When interstitial Na in 2H-MoTe2 [P63/mmc] is calculated with DD-RSH-CAM, the minimum Na–Te interatomic distance in charge state +1 is 2.85 Å and the minimum Na–Te interatomic distance in charge state 0 is 2.83 Å.